HSE06 on r2SCAN geometries predicts that the four-layer hexagonal inclusion on (111) in cadmium sulphide (F4̄3m) (both boundaries taken together, periodic images 54 Å apart) (remark: not checked against measurements) has a computed band gap without the fault of 2.108 eV.
PBE0-D3(BJ) on r2SCAN+rVV10 geometries gives the reaction Si-O + NH3 → Si-NH2 + H-O of one molecule with one Si-O bond in MgSiO₃ with an amorphous structure (one representative bond, r = 1.61 Å, attacked atom Si (neighbors O ×4), leaving atom O (neighbors Si ×1, Mg ×3, angles to the bond 82°/99°/113°)) (remark: a learned potential made the glass; the attacked bond doesn't fully break) a computed gap of the cell at Γ (at the transition state) of 6.28 eV and a computed gap of the cell at Γ (in the product) of 6.35 eV.